First-principles data

Crystal	Space group	Case	Theory	Result	measured
La3Mg2Ag3In	Amm2	-	DFT-r2SCAN	bulk modulus B0 51 GPa	-
Fe4Ni5	I4/mmm	(0 0 1) facet	DFT-r2SCAN	E_surf 2.40 J/m²	-
Ba3BiMg8(PO4)8	P-1	-	r2SCAN0	calculated minimum direct energy gap 4.49 eV; density 3.55 g/cm^3; signed distance to the hull of all other phases (positive above) 34 meV atom⁻¹	-
Cd3ZnO4	Pmn21	(210) surface	DFT-r2SCAN	E_surf 0.92 J/m²	-
Sc3MoN4	P-1	non-spin-polarized	DFT-r2SCAN	density 5.48 g/cm^3; atomisation energy per atom 6.37 eV/atom; Fermi-level density of states 0.154 per eV per atom	-
GeSb2Te4	R3m	neutral tellurium-site vacancy	r2SCAN+rVV10	M_tot(with vacancy) − M_tot(pristine) 0.00 μ_B	-
YNi4In6	I-42m	-	DFT-r2SCAN	heat of formation -0.34 eV/atom	-
NbNi2Ir	Cmcm	(041) surface, no spin	DFT-r2SCAN	E_surf 2.67 J/m²	-
Cd3(BO3)(PO4)	Pna21	-	DD-r2SCANH with spin-orbit coupling	calculated electronic band gap 5.47 eV	-
zinc blende GeSi	F-43m	-	G0W0 with spin-orbit coupling	calculated electronic band gap 1.19 eV	Si0.5Ge0.5 (alloy, amorphous): optical gap = 1.43 eV (film, hydrogenated a-Si,Ge:H, about 50 at.% Ge, magnetron sputtered, Tauc plot)
Ag2TeO3	P21/c	-	HSE06+D3	heat of formation -0.53 eV/atom	-
CuNi3O6	R3	-	DFT-r2SCAN	maximum magnetic moment on an individual atom 1.33 μ_B; μ_0M_s 0.13 T; abs(P(EF)) 100 %; magnetic energy difference ΔE = E_other − EFM (lowest-energy other order) -24 meV per magnetic atom	-
cubic LiZnSb	-	-	DFT-r2SCAN	bulk modulus B0 47 GPa	-
Ti3CBi	Cmcm	-	r2SCAN+rVV10	net magnetic moment μ 0.00 Bohr magnetons per atom	-
LuCuSn	P63mc	-	DFT-r2SCAN	density 9.69 g/cm^3; signed distance to the hull of all other phases (positive above) 14 meV atom⁻¹; atomisation energy per atom 4.43 eV/atom; Fermi-level density of states 0.12 per eV per atom	-
CuCd2GaTe4	I-42m	sodium on the cadmium site	r2SCAN, against HSE06's band edges	depth of the deepest CTL from the closest band edge 0.08 eV; depth of the impurity acceptor level above the top of the valence band 0.08 eV	-